Se_S (6-fold site) in Sc6ZrS8 (Fm-3m) (substituted fraction x = 1/32) was studied in r²SCAN+D3(BJ)+SOC, where its density of states N(E) averaged over approximately E_F ± 0.4 eV equals 0.502 states/eV per atom.
ZrNb3CN3 (P3m1) was studied in r2SCAN, where its density of states N(E) averaged over approximately E_F ± 0.4 eV equals 0.370 states/eV per atom.
Within r2SCAN, a neutral Sc vacancy (10-fold site) in Sc2CoSi2 (C2/m) (30-atom cell) is found to have a density of states N(E) averaged over approximately E_F ± 0.4 eV of 0.628 states/eV per atom.
Within LDA, P_N (site 1 of 3) in ordered W0.4Mo0.6N (P-6m2) (x_P = 20%) is found to have a density of states N(E) averaged over approximately E_F ± 0.4 eV of 0.590 states/eV per atom.
SrCo2Ga9 (P6/mmm) was studied in vdW-DF2 (remark: doubtful), where its density of states N(E) averaged over approximately E_F ± 0.4 eV equals 0.407 states/eV per atom.
V_Ir (q = 0) in La2MnIr3 (R-3m) (calculated in a cell of 24 atoms) was studied in r2SCAN, where its density of states N(E) averaged over approximately E_F ± 0.4 eV equals 0.656 states/eV per atom, its near-E_F spin polarization equals -10.16 %, its M_tot per cell equals 14.17 Bohr magnetons and its maximum site-projected spin moment equals 3.767 Bohr magnetons.
Ir2ZnGa (Fm-3m) was studied in optB88-vdW (remark: doubtful), where its density of states N(E) averaged over approximately E_F ± 0.4 eV equals 0.306 states/eV per atom.
Within LDA, Ti5O2 (C2/c) is found to have a density of states N(E) averaged over approximately E_F ± 0.4 eV of 0.685 states/eV per atom.